crystal, symmetry, theory, remark, energy of mixing from PdPtIn2 and PdAuIn2 in the Fm-3m structure [meV/atom]
Pd3Pt2AuIn6, Immm, HSE06, doubtful, -4.739